Calculations on a surface In atom (bonded to 5 O, and to N of the adsorbate; 1.3 Å below the adsorbate-free surface's top heavy atom) beside the adsorbed product of the step O-H* + SiH2(NEt2)2 → O-SiH2(NEt2)* + HNEt2 on hydroxylated bixbyite In2O3(111) substrate with 3.4 × 10¹⁴ bridging OH groups/cm² (areal coverage of 0.56 per square nanometer) with HSE06 ΔSCF on r²SCAN+rVV10 geometries (remark: its lab check passed, but had no case like this; its calibration, in a metal, may not carry over; the product may have lower forms) yield an In 3d5/2 core-level binding energy (CLBE, from the surface's pre-adsorption vacuum level, aligned to one measured peak) of 448.47 eV.
Calculations on an In atom (bonded to 3 C, and to O of the surface) of intact adsorbed InMe3 on clean monoclinic ZrO2(-111) slab (areal coverage of 0.75 per square nanometer) with PBEsol ΔSCF on r²SCAN+rVV10 geometries (remark: its lab check passed, but had no case like this; its calibration, in a metal, may not carry over) yield an In 3d5/2 core-level binding energy (CLBE, from the surface's pre-adsorption vacuum level, aligned to one measured peak) of 448.81 eV.